Simulation summary

Within DFT (r2SCAN), the (10-11) surface of KCaBr3 (space group R-3) (12.5 Å film) is found to have a calculated band gap of 4.84 eV. Within hybrid DFT (HSE06), Zn<sub>2</sub>CdMg<sub>2</sub>Se<sub>5</sub>(11-20) surface (space group R3m) (slab thickness = 8.2 Å) is found to have a surface energy of 0.37 J/m². Within HISS+SOC, RbCsH<sub>2</sub>Cl<sub>4</sub> (space group I422) is found to have a calculated band gap of 7.14 eV. Y<sub>4</sub>CS<sub>3</sub>(100) surface (space group I4/mmm) (slab thickness = 10.8 Å) was studied in DFT (r2SCAN), where its work function equals 2.21 eV. Within DFT-LDA, a 2D slab of NbSe<sub>2</sub>Cl<sub>2</sub> (space group P-1) (2-layer) is found to have an ionization potential of 5.42 eV. The Cr<sub>Ga</sub> defect in delafossite silver gallate (space group R-3m) (1 of 7 replaced) was studied in hybrid DFT (HSE06) (remark: doubtful: it includes the strain energy of another functional's geometry), where its substitution energy equals -1.11 eV. The Mg<sub>Mn</sub> defect in FeMn<sub>3</sub>Hf<sub>2</sub> (space group R-3m) (1 of 12 replaced) was studied in hybrid DFT (HSE06) (remark: doubtful: it includes the strain energy of another functional's geometry), where its substitution energy equals -0.16 eV. Within DFT (r2SCAN), I substituting for S (next to 4 Zn) in MgZn5S3Te3 (space group P3m1) (1 in 9) is found to have a substitution energy of 1.75 eV. Sc3Pt3CuGe2 (space group P-62m) was studied in DFT (r2SCAN), where its formation energy equals -1.05 eV per atom. Within MS0, a (001)-oriented film of Y<sub>2</sub>C (yttrium hypocarbide) (thickness ≈ 8 Å) is found to have a work function of 2.77 eV. Within PET-OMat-S (machine-learned potential), the Ga<sub>Hg</sub> defect in AlHg<sub>2</sub>AgTe<sub>4</sub> (space group I-42m) (1 of 8 replaced) is found to have a substitution energy of -0.11 eV. Within optPBE-vdW, Ga<sub>4</sub>NP<sub>2</sub>Sb (space group Pmm2) is found to have a density of states within about 0.4 eV of the Fermi level of 0.150 states/eV per atom. TiZrAs(100) surface (space group I4/mmm) (slab thickness = 5.6 Å) was studied in DFT (r2SCAN), where its calculated band gap equals 0.00 eV. Within r2SCAN+D3(BJ), a 2D slab of BiSbS<sub>2</sub>I<sub>2</sub> (space group Pmn2<sub>1</sub>) (2-layer) is found to have a mean electron effective mass of 0.34 electron masses. Within HSE12s, A15 V3Si (space group Pm-3n) is found to have a calculated band gap of 0.00 eV. Measurements on it find a band gap of 0 eV (a metal, no gap). Within hybrid DFT (HSE06), Zn<sub>6</sub>CuPtBa<sub>2</sub>(10-10) surface (space group R-3m) (slab thickness = 7.6 Å) is found to have a work function of 2.86 eV. Within SCAN+rVV10, the W<sub>Mo</sub><sup>×</sup> defect in Mo<sub>2</sub>W<sub>3</sub>Nb<sub>2</sub> (space group R-3m) (supercell of 28 atoms) is found to have a density of states within about 0.4 eV of the Fermi level of 0.442 states/eV per atom. W2FeB2 (space group P4/mbm) was studied in TM, where its density of states within about 0.4 eV of the Fermi level equals 0.441 states/eV per atom, its spin polarisation near the Fermi level equals -24.19 % and its largest spin moment on one atom equals 1.617 μB. a (101̄0)-oriented Cd₃SSeTe surface (space group P6₃mc, hexagonal) (3.8 Å thin film) was studied in DFT (PBEsol), where its electron affinity equals 3.78 eV. Within vdW-DF3-opt1, cubic dizirconium carbide (space group Fd-3m) (remark: doubtful: it includes the strain energy of another functional's geometry) is found to have a formation energy of -0.72 eV per atom. The (100) surface of ScBiO3 (space group Pnma) (8.8 Å film) was studied in r2SCAN+D3(BJ)-ATM, where its ionization potential equals 5.69 eV. SnPt<sub>2</sub>Y(10-10) surface (space group P6<sub>3</sub>/mmc) (slab thickness = 7.8 Å) was studied in SOGGA, where its work function equals 3.84 eV. Within hybrid DFT (HSE06), a neutral V vacancy (site 1 of 2) in HfTiV2O8 (space group Imm2) (36-atom cell) is found to have a net spin moment of the cell of 1 μB and a largest spin moment on one atom of 0.784 μB. Within r2SCAN+D3(BJ), Zr<sub>2</sub>Hf<sub>3</sub>S<sub>5</sub>Se<sub>5</sub> (space group Cm) is found to have a calculated band gap of 0.89 eV.